Calculations on rhombohedral AlZr3O3N3 (space group R-3) with r2SCAN meta-GGA yield a ΔEf of -2.56 eV per atom.

With optB86b-vdW, we obtain for KIrAs (space group P4/nmm) a ΔEf of -0.37 eV per atom.

Calculations on tetragonal Eu5Nb4SbO20 (space group I41/a) with r2SCAN meta-GGA yield a ΔEf of -2.98 eV per atom.

With r2SCAN meta-GGA, we obtain for orthorhombic CsFeOSe (space group Ima2) a ΔEf of -1.39 eV per atom.

With r2SCAN meta-GGA, we obtain for hexagonal KTaTe3 (space group P63/mmc) a ΔEf of -0.66 eV per atom.

Calculations on tetragonal NpMn2Si2 (space group I4/mmm) with r2SCAN meta-GGA yield a ΔEf of -0.57 eV per atom.

With HSE06+D3, we obtain for monoclinic Na2BiO2Cl (space group P2/c) a ΔEf of -1.58 eV per atom.

With DFT (PBE), we obtain for triclinic RuSi2BP5 (space group P1) a ΔEf of -0.39 eV per atom.

Calculations on monoclinic HgV2O6 (space group C2) with r2SCAN meta-GGA yield a ΔEf of -1.99 eV per atom.

Calculations on monoclinic Be2AsI (space group C2/m) with r2SCAN+rVV10 yield a ΔEf of -0.27 eV per atom.

Calculations on tetragonal HoNiSb2 (space group P4/nmm) with r2SCAN meta-GGA yield a ΔEf of -0.73 eV per atom.

Calculations on orthorhombic Li6Tl2Pb (space group Cmmm) (no spin) with r2SCAN meta-GGA yield a ΔEf of -0.27 eV per atom.

Calculations on cubic NaSrZrSbO6 (space group F-43m) with r2SCAN meta-GGA yield a ΔEf of -2.69 eV per atom.

Calculations on hexagonal Ba3Pt5Ga6 (space group P-62m) with r2SCAN meta-GGA yield a ΔEf of -0.68 eV per atom.

Calculations on Rb4Ti4Si3O16 (space group P-43m) with r2SCAN meta-GGA yield a ΔEf of -2.93 eV per atom.

Calculations on monoclinic Lu2O2(SO4) (space group C2/c) with r2SCAN meta-GGA yield a ΔEf of -2.89 eV per atom.

With DFT (PBE), we obtain for orthorhombic ReOs (space group Pmma) a ΔEf of -0.10 eV per atom.

Calculations on rhombohedral Rb2BaCr2O8 (space group R-3m) with r2SCAN meta-GGA yield a ΔEf of -2.36 eV per atom.

With r2SCAN+rVV10, we obtain for FeTiTe (space group F-43m) a ΔEf of -0.44 eV per atom.

Calculations on RbKSn2 (space group Cc) with r2SCAN meta-GGA yield a ΔEf of -0.37 eV per atom.

Calculations on AgScP2S6 (space group P-31c) with r2SCAN meta-GGA yield a ΔEf of -0.79 eV per atom.

Calculations on hexagonal Mn3Fe3Si2P (space group P-62m) with DFT (PBE) yield a ΔEf of -0.45 eV per atom.

With DFT (PBE), we obtain for trigonal Lu2Ti2BS3 (space group P-3m1) a ΔEf of -1.38 eV per atom.

Calculations on tetragonal Mg2SnS4 (space group I-4) with r2SCAN+rVV10 yield a ΔEf of -1.10 eV per atom.

With DFT (PBE), we obtain for tetragonal CrPt4CuZn4 (space group P4mm) a ΔEf of -0.40 eV per atom.

With r2SCAN meta-GGA, we obtain for tetragonal Li2MgF4 (space group I4/mmm) a ΔEf of -3.41 eV per atom.

Calculations on orthorhombic AlSbTe (space group Cmc21) with r2SCANh yield a ΔEf of -0.39 eV per atom.

With r2SCAN meta-GGA, we obtain for tetragonal La2Pt3 (space group P4/mbm) a ΔEf of -1.13 eV per atom.

With r2SCAN meta-GGA, we obtain for monoclinic CdSbO2Cl (space group P21/c) a ΔEf of -1.39 eV per atom.

With r2SCAN+U, we obtain for monoclinic Ra3Fe4CrO12 (space group C2) a ΔEf of -2.21 eV per atom.

With r2SCAN+U, we obtain for orthorhombic KMnWF6 (space group Pmmm) a ΔEf of -2.79 eV per atom.

Calculations on monoclinic KGdGeSe4 (space group P21) with r2SCAN+rVV10 yield a ΔEf of -1.30 eV per atom.